Computed values

splitting of CHOH* into CH* and OH* on the Ni2Al3(10-11) surface with aluminum as the outermost layer by rev-vdW-DF2 (remark: this method missed its lab check) → energy barrier for the surface reaction from the adsorbed initial state 0.25 eV
CW2 (P-31m, trigonal), vacancy-mediated migration of Sc, substitutional on the W site, paired with V_W by DFT (r2SCAN) (remark: this method missed its lab check) → extrinsic diffusion activation energy (fixed vacancy concentration) 3.11 eV
bixbyite In2O3, point defect Os_In, In site in a shell of 6 O, mean radius 2.19 Å, charge states +3 and +2 with net moments of 2 μB and 3 μB respectively, the +2 state being metastable by DD-r2SCAN (remark: such values missed their lab check) → lattice relaxation energy in charge state +3, starting from the relaxed structure of charge state +2 1.03 eV, Huang–Rhys factor in charge state +3, starting from the geometry of charge state +2 27, 1D effective phonon energy ħΩ, charge +3, +3/+2 CCD 34 meV, lattice relaxation energy in charge state +2, starting from the relaxed structure of charge state +3 1.19 eV, Huang–Rhys factor in charge state +2, starting from the geometry of charge state +3 31, 1D effective phonon energy ħΩ, charge +2, +3/+2 CCD 35 meV
fcc Au, Mg_Au-Vac_Au complex, most stable configuration on the diffusion path by DFT (PBEsol) (remark: a rival form or path lies close; this method missed its lab check) → isotropic elastic dipole (positive for lattice expansion) -8.1 eV
hydroxylated monoclinic ZrO2(001) (bridging OH density 7.5 nm⁻²), band of the Zr-O stretch of O bonded to Mo and Zr (one mode per cell) at the reacting site after the step O-H* + MoO2Cl2 → O-MoO2Cl* + HCl, slab model with a cell area of 1.1 nm² by rev-vdW-DF2 (remark: not checked against measurements; the product may have lower forms; less sure, as it couples to atoms that were held) → IR band intensity per simulation cell (electric field along the surface normal) 2.3 km/mol
gallium vacancy near the interface of SiO2 with the two polar faces of GaN, 3.3 Å into GaN from interface 1, Ga-polarity (0001) face of GaN touching SiO2, 4 bonds to N by hybrid DFT (HSE06) (remark: one site in one model; the defect moves or rebonds away from this site) → net spin magnetic moment in charge state +4 1 Bohr magnetons, closest N–N distance across the vacancy at charge +4 1.11 Å, peak single-atom spin from Hirshfeld population analysis, on N, in the +4 charge state 0.79 Bohr magnetons
amorphous Ga-Zn oxide (Ga:Zn = 1:2), O atom (bonded to 1 Ga and 2 Zn at 1.81 to 2.00 Å), defect-free, quenched sample 5 by LAK on r2SCAN geometries (remark: such values missed their lab check; a learned potential made the glass; the sign means little, as η is near 1) → ¹⁷O quadrupole coupling C_Q (eQV_zz/h) 4.44 MHz
the gas-phase silylation Ir(acac)(cod) + SiH2Cl2 → Ir(SiHCl2)(cod) + Hacac, Hacac: acetylacetone (enol), acac: acetylacetonate, cod: 1,5-cyclooctadiene by ωB97M-V//ωB97X-D3(BJ) (remark: not checked against measurements) → H(TS) − ΣH(isolated starting reactants) at 298 K for step 2 of 2 on the singlet path 40.3 kJ mol⁻¹
α-quartz O2Si, point defect Te_O, charge +1, spin 1/2, about C1 symmetry, nucleus: Te with 2 Si at 2.45 to 2.47 Å, part of the defect and with the most spin by r2SCAN on HSE06 geometries (remark: the isotropic part lacks core polarization; in a test radical the isotropic part was over 25% off the all-electron value) → isotropic hyperfine constant a_iso of tellurium-125 697 MHz, anisotropic ¹²⁵Te hyperfine constant b (A∥ = a + 2b) -1012 MHz
Y at the Σ5 (210)/[001] symmetric tilt GB in body-centred cubic Mo, Γ = 1/0.89 atoms/nm² by DFT (r2SCAN) (remark: not checked against measurements) → surface segregation energy from a substitutional site in bulk Mo, solute at its most stable site on either fracture surface (negative if bound) -3.61 eV
amorphous mixed oxide of indium, gallium and zinc in the atomic proportions 10:1:1, In atom (bonded to 6 O at 2.09 to 2.35 Å), no defects, quench #6 by LAK on r2SCAN geometries (remark: such values missed their lab check, which had only other elements; a learned potential made the glass) → ¹¹⁵In C_Q -179 MHz
cubic O3Sc2 (Ia-3, cubic), point defect Ni_i by G0W0@r2SCAN + r2SCAN relaxation energies (remark: a lower state may be missing; less sure for a partly filled d or f shell; an unsure finite-size correction; the carriers may be the host's own; a charge may not be stable; the host's gap may be too narrow; not converged with the cell's size; not checked against measurements) → (4+/3+) CTL above the VBM 0.60 eV
amorphous GaZnO_x (Ga/Zn = 1/5), Ga atom (bonded to 4 O at 1.82 to 1.89 Å) (the lower in coupling of 2 such), no defects, quench #7 by LAK on r2SCAN geometries (remark: such values missed their lab check; a learned potential made the glass) → nuclear quadrupole coupling constant C_Q of ⁷¹Ga 11.9 MHz
AlSb cluster model AlCl2(H2O)-SbH2 in the intermediate state of its Al–Sb bond-breaking reaction with H3PO4 in water, 3 further explicit waters, etchant at 1 mol/L, a path on which the metal first binds the new group; at this point: with the bond whole and a new group other than water on the metal by ωB97M-V/SMD//B3LYP-D4 → Wiberg bond index (WBI) for the Al-Sb bond to the departing group 0.91, IAO charge on the central Al atom 0.89 e, IAO charge on the leaving Sb -0.02 e
β-Si3N4(0001) surface with 6.0 NH2/nm² and 6.0 NH/nm², reaction N-H* + Al(OMe)3 → N-Al(OMe)2* + MeOH (first ligand exchange), computational cell spanning 1.50 nm^2 by r2SCAN+rVV10 → change in outward dipole moment per cell from the pre-reaction to the post-reaction surface (any gaseous product removed) -0.21 e Å
WO2Cl2 on Si-terminated tetragonal WSi2(112) with 12.1 preadsorbed O atoms per nm², periodic surface cell of 1.24 square nanometres by RPBE//rev-vdW-DF2 (remark: the same calculation in rev-vdW-DF2 missed its lab check on clean surfaces; the surface itself rearranges; the layer rearranges into a higher form than its reference, and a lower one may exist; an adsorbed state may be short-lived; it may split as it lands; may include a further rebuilding of the surface) → chemisorption or physisorption energy (negative if bound) 0.86 eV, weakening of adsorption relative to the clean surface (positive if weaker) 2.31 eV
silicon-doped cubic BN (space group F-43m), 3.12% N-site substitution, 2.7×10²¹ cm⁻³, periodic dopant array, charge state q = 0, cell fixed to the undoped r2SCAN lattice, local symmetry 3m, no SOC by LAK on r2SCAN geometries (remark: not checked against measurements; another form is close in energy, and other methods may prefer it) → calculated mean energy of the majority-spin Si p level in the gap relative to the VBM 1.80 eV, calculated majority-spin Si p gap-level bottom above the VBM 1.20 eV, calculated highest energy of the majority-spin Si p-like gap state above the top of the valence band 2.05 eV, electron filling of the majority-spin silicon p level in the bandgap 100 %, fraction on the silicon atom of the majority-spin Si p level in the gap 26 %
Re (P63/mmc, hexagonal), suspended 0.46 nm diameter [0001]-oriented nanowire, 5 atoms per unit cell by PBEsol on rescaled r2SCAN geometries (remark: this method missed its lab check on elements' work functions; the relaxation wasn't fully converged) → work function 4.29 eV
Pt adatom on freestanding monolayer 1T-PtS2 by r2SCAN+rVV10 + spin-orbit coupling (remark: such values missed their lab check) → (+/0) CTL above the VBM 0.24 eV, donor ionization energy (+/0) 1.77 eV, vacuum-referenced (+1/0) charge transition level -6.36 eV, acceptor ionization energy (0/-) 2.04 eV, (0/-) CTL below the CBM -0.02 eV, vacuum-referenced (0/-1) charge transition level -4.56 eV
amorphous GaZnO_x (Ga/Zn = 2/1), O atom (bonded to 2 Ga and 1 Zn; 3.54 Å from the defect) at interstitial H (charge +1; as a hydroxyl; nearest metals Ga at 2.4 Å, Zn at 2.5 Å, Zn at 2.6 Å, Ga at 2.7 Å and Ga at 3.0 Å) by LAK on r2SCAN geometries (remark: such values missed their lab check; a learned potential made the glass; includes a lasting rearrangement of the glass) → ¹⁷O quadrupole coupling C_Q (eQV_zz/h) 5.91 MHz
bare MgO(100), one impact of a neutral 35 eV Ar atom, incident along the normal, aimed at a point 0.1 Å from the highest Mg atom, on a line that passes 0.10 Å from Mg at the top and 0.09 Å from O 2.1 Å below the top, slab at 0 K, depths below the host's highest atom, negative above it by r2SCAN molecular dynamics (remark: one trajectory, not a mean) → projectile depth position (t = 45.4 fs) -0.81 Å, projectile depth position (t = 79 fs) -1.39 Å, projectile depth position (t = 97.8 fs) -2.04 Å, projectile depth position (t = 113.9 fs) -2.66 Å, projectile depth position (t = 149 fs) -4.06 Å, projectile depth position (t = 166.3 fs) -4.74 Å
polar tetragonal (P4mm) KNbO3(001) slab between the (001) faces of two short-circuited gold electrodes, monodomain ferroelectric of 16 cation planes, NbO2 facing the bottom electrode and KO the top, fcc Au epitaxially strained to it, atomically sharp interfaces, up-polarized after the down state reversed spontaneously by PBEsol on r2SCAN+rVV10 geometries (remark: the same calculation in HSE06 missed its lab check; sensitive to the k-mesh; a band edge is near the Fermi level in r2SCAN+rVV10, so carriers may spill into the film) → electron barrier height for polarization directed away from the interface 0.08 eV, φBn at the interface where P points from the film into the electrode 1.23 eV, hole injection barrier at the electrode from which the polarization points away 1.48 eV, hole SBH at the interface on the head side of the polarization vector 0.32 eV
H3PO4 + Sn(OH)(CH3)2(OSn(OH)2(CH3)) → Sn(OH)(CH3)2(OP(O)(OH)2) + Sn(OH)3(CH3) (aqueous phase), 1 molar in pure water, molecules treated as undissociated, explicit solvent omitted by ωB97M-V/C-PCM//B3LYP-D4 (remark: checked against only a few measurements) → change in Gibbs energy on reaction at 25 °C -35.9 kJ mol⁻¹
isolated Ru adatom at the A step of stepped Pd(111) (square microfacet) by DFT (PBEsol) (remark: the same calculation in r2SCAN+rVV10 missed its lab check on metal adatoms; one such structure, met by chance) → E_ads relative to the isolated atom, incorporated or surface-restructured configuration -6.419 eV
Cu (Fm-3m, cubic), palladium atoms randomly occupying copper lattice sites, N_defects/N_sites = 5.8/100 by DFT (PBEsol) → r.m.s. atomic displacement √⟨u²⟩ relative to the lattice sites 0.04 Å, peak principal strain w.r.t. the perfect crystal of equal volume, any cell, error up to 2 percentage points 0.3 %
clean Ir(111) surface, band of the skeletal bend at CH bonded to two C and Ir (mixed with the C-C stretch of CH3 bonded to C; the lower in wavenumber of 2 such; one mode per cell) at the reacting site after the step Pt(MeCp)Me3 → Pt(MeCp)Me2* + Me*, slab model with a cell area of 1.0 nm² by DFT (PBEsol) (remark: not checked against measurements; other bonds also changed, which the equation doesn't show; the product may have lower forms) → IR band intensity per simulation cell (electric field along the surface normal) 0.0 km/mol
Al(CH3)3 adsorbate on the CoAl(110) slab with mixed Al–Co termination and a pre-existing Cl adlayer of 6.6 atoms/nm², periodic surface cell of 0.91 square nanometres by optB88-vdW//rev-vdW-DF2 (remark: the same calculation in rev-vdW-DF2 missed its lab check on clean surfaces; an adsorbed state may be short-lived; it may split as it lands; it binds differently on the clean surface) → weakening of adsorption relative to the clean surface (positive if weaker) 0.59 eV
amorphous Ga-Zn oxide (Ga:Zn = 1:1), O atom (bonded to 3 Ga; 3.33 Å from the defect) at interstitial H (charge -1; as a hydroxyl; nearest metals Zn at 2.2 Å, Zn at 2.4 Å, Ga at 2.5 Å, Ga at 3.0 Å and Ga at 3.0 Å) by LAK on r2SCAN geometries (remark: such values missed their lab check; a learned potential made the glass; metals trap two of the electrons; includes a lasting rearrangement of the glass) → ¹⁷O quadrupole coupling C_Q (eQV_zz/h) 5.10 MHz
the gas-phase ligand exchange NbF5 + BBr3 → NbBrF4 + BBr2F by ωB97X-D3(BJ) → r(Nb–F) of the reacting bond in the first reactant 1.87 Å, Nb–F Mayer bond order in the first reactant (reacting bond) 0.93, Nb partial charge in the first reactant (Hirshfeld scheme) 1.16 e, internuclear distance of the reacting B–Br bond in the second reactant 1.89 Å, Mayer bond index for the B-Br bond that reacts in the second reactant 1.38, Hirshfeld charge of the boron atom in the second reactant 0.09 e
Y–O bond cleavage in Y(OH)F(H2O)-OY(OH)2(H2O) (a cluster model of Y2O3) by HF together with H3O⁺ in aqueous solution, pathway via initial coordination of the entering group to the metal, an alternative to the lowest one located, 3 additional explicit waters, preassembled etchant at 1 mol/L by ωB97M-V/C-PCM//B3LYP-D4 (remark: this method missed its lab check; the metal has fewer neighbors than in many solids, so may react far more easily than its film; the metal may hold too few waters; ωB97M-V's barriers on metals are below measured ones; forms with a further bridge, which can be much lower, were left out) → overall free-energy barrier ΔG‡ (25 °C, largest climb from the reactants or any earlier minimum) 80.6 kJ mol⁻¹
ZrO2 + 6.25 at.% Zn + 6.25 at.% W (cation basis), orthorhombic Pbca, antipolar, σ = 0, single SQS configuration, Zr28Zn2W2O64 by HSE06 on r2SCAN+rVV10 geometries (remark: not checked against measurements) → highest occupied electronic level measured from that of the polar Pca2_1 structure, with energies lined up at the anions 0.00 eV, conduction-band offset relative to the polar Pca21 phase (anion-aligned) -0.08 eV
pristine RuAl(110), ordered monolayer of the phosphonic acid C6H7O3P (R-PO(OH)2 → RPO3H* + ½ H2, R = phenyl), molecules packed at 3.19 per nm², 2 to a cell by rev-vdW-DF2 (remark: this kind of calculation missed its lab check; r2SCAN+rVV10's magnetism here may be an artefact; such changes were mostly too negative; a ring has leant over, and binds through its carbons) → work function change upon coating -0.25 eV